{"compound": "Te₆₅In₁₉Ge₁₀S₆ glass", "method": "r²SCAN+rVV10", "remark": "a learned potential made the glass", "density [g/cm³]": 5.579, "Young's modulus [GPa]": 23.6, "mean coordination": 2.93, "mean bond length [Å]": 2.770, "formation energy [eV/atom]": -0.138}